Simulation summary

According to LDA, ScGe2SbTe5 (P3m1, #156) (remark: doubtful: it includes the strain energy of another functional's geometry) has a formation energy of -0.39 eV/atom.

According to LDA, MoPAs (Cmc21) (remark: doubtful: it includes the strain energy of another functional's geometry) has a formation energy of -0.46 eV/atom.

At the PBE level, Sr2LuIn (Fm-3m, #225) shows a formation energy of 0.00 eV/atom.

At the PBEsol level, ordered Mg0.5Zn0.5Se (Pmn21, #31) shows a formation energy of -0.93 eV/atom.

According to rev-vdW-DF2, BaAl2ZrO6 (R32, #155) (remark: doubtful: it includes the strain energy of another functional's geometry) has a formation energy of -3.12 eV/atom.

According to BLYP, a 2D form of ScSb3Te6 (remark: doubtful: it includes the strain energy of another functional's geometry) has a formation energy of -0.34 eV/atom.

According to r2SCAN, B2 CoFe (Pm-3m, #221) has a formation energy of -0.23 eV/atom.

According to optB86b-vdW, LiCu4PAs2 (P4/mmm, #123) (remark: doubtful: it includes the strain energy of another functional's geometry) has a formation energy of 0.03 eV/atom.

At the r2SCAN level, HfTiGe2O8 (C222) (remark: doubtful: it includes the strain energy of another functional's geometry) shows a formation energy of -2.59 eV/atom.

According to r2SCAN, Hg2WO4 (I4/mmm) (remark: doubtful: it includes the strain energy of another functional's geometry) has a formation energy of -1.17 eV/atom. As measured, Hg2WO4 (phase not stated) has a formation enthalpy of -958 kJ/mol (298 K).

At the PBEsol level, ordered In0.5Al0.5N (R-3m, #166) shows a formation energy of -0.46 eV/atom.

At the PBE level, FeSi (Pm-3m, #221) (remark: doubtful: it includes the strain energy of another functional's geometry) shows a formation energy of -0.42 eV/atom. Measurements on FeSi (P213) find a formation enthalpy of -80.3 kJ/mol (298 K).

At the PBE+U level, SrNi2Ge2O8 (P-3c1, #165) shows a formation energy of -1.81 eV/atom.

According to r2SCAN, ordered Al0.25Ga0.75N (P3m1, #156) has a formation energy of -0.89 eV/atom.

According to LDA, B3NPAs (P3m1) (remark: doubtful: it includes the strain energy of another functional's geometry) has a formation energy of -0.13 eV/atom.

According to PBE, Al2PAs (R3m) has a formation energy of -0.56 eV/atom.

At the optB88-vdW level, ordered ZnTe0.25Se0.75 (R3m, #160) shows a formation energy of -0.61 eV/atom.

According to r2SCAN, ordered W0.5Mo0.5BiI (P-6m2, #187) (remark: doubtful: it includes the strain energy of another functional's geometry) has a formation energy of 0.59 eV/atom.

According to LDA, ordered Sn0.375Si0.625 (Cmm2, #35) (remark: doubtful: it includes the strain energy of another functional's geometry) has a formation energy of 0.14 eV/atom.

According to PBEsol, ordered AgIn0.5Ga0.5O2 (P2/m, #10) has a formation energy of -1.19 eV/atom.

At the SevenNet-l3i5 (machine-learned potential) level, ordered In0.5Ga0.5Sb0.5As0.5 (R3m, #160) shows a formation energy of -0.15 eV/atom.

According to SevenNet-0 (machine-learned potential), ordered InTe0.5S0.5 (R-3m, #166) has a formation energy of -0.34 eV/atom.

According to r2SCAN, TiSnS4 (Imma, #74) (remark: doubtful: it includes the strain energy of another functional's geometry) has a formation energy of -0.93 eV/atom.

At the r2SCAN level, Ga7AlP8 (P3m1) shows a formation energy of -0.53 eV/atom.